## (CH3)3CNH2 adsorbed on a (110) molybdenum surface already carrying 2.3 acetylacetonate groups per square nanometer, 1.75 nm² cell, acac: acetylacetonate
rev-vdW-DF2 results
remark: the layer has a lower arrangement that the search missed
shortest adsorbate-to-substrate N–Mo bond distance: 2.31 angstrom
longest intra-adsorbate C-C bond length: 1.54 angstrom
r(C–N) within the adsorbate: 1.51 angstrom